Within DFT (PBEsol), Al₂PSb in P3m1 is found to have an atomic volume of 24.6 Å³/atom.
Within DFT (r2SCAN), Ti₃VSi₄ in Pmmm is found to have an atomic volume of 14.0 Å³/atom.